compound  symmetry  system  theory  remark  result
Mg2Ir2Si  P4/mbm  -  PBEsol  without LO-TO splitting  highest optical phonon frequency at Γ 445 cm^-1
(1 0 1)-oriented U<sub>2</sub>Cu<sub>4</sub>As<sub>5</sub> surface  I4/mmm  11.7 Å thick  LDA  doubtful: it includes the strain energy of another functional's geometry  surface energy γ 1.34 J/m2
calcium stannate  R-3  Sn-site Ga (GaSn), 25% Ga doping  revTPSS  -  M<sub>tot</sub> per cell 1 μ_B; largest atomic spin magnetic moment 0.151 μ_B
NbCoSi  P4/nmm  (001) surface, 6.2 Å film  r2SCAN  -  WF 3.37 eV